Experiment gives Cu2CdSiS4 (low-temperature, orthorhombic, Pmn21) a density of 4.2621 g/cm³ (X-ray density). We ran r2SCAN+rVV10 on Cu2CdSiS4 (space group Pc) and found that its mass per unit volume is 4.34 g/cm^3, its formation energy with respect to competing phases is 13 meV atom⁻¹ and its cohesive energy is 3.97 eV/atom.

In experiments on Sr(NO3)2 (Pa-3), the electronic permittivity is 2.46. When Sr(NO3)2 (space group Pa-3) is calculated with r²SCAN, the electronic dielectric permittivity ε_el (r2SCAN meta-GGA) is 2.41.

When CuMg2GaS4 (space group Pmn21) is calculated with r2SCAN+rVV10, the volume is 20.4 Å^3/atom.

We ran DD-RSH-CAM with spin-orbit coupling on Ga7SbSe20 (space group Cm) and found that its calculated band-gap energy is 1.61 eV.